Calculations on hexagonal LaCu₂Zn₃ (space group P6/mmm, #191) with DFT (PBEsol) yield a mean atomic volume of 16.4 Å^3/atom.